We ran r²SCAN with HSE06 band edges on Sn_Cd in Cd2SnSiP4 (I-4) (at (0, 0, 0) on Wyckoff site 2a, growth optimized to form this defect) and found that its defect formation energy at the valence band maximum (q = +2) is -1.13 eV, its defect formation energy at the valence band maximum (q = 0) is 1.67 eV, its defect formation energy at the valence band maximum (q = -1) is 3.80 eV, its defect formation energy at the valence band maximum (q = -2) is 5.65 eV and its defect formation energy at the valence band maximum (q = -3) is 8.36 eV.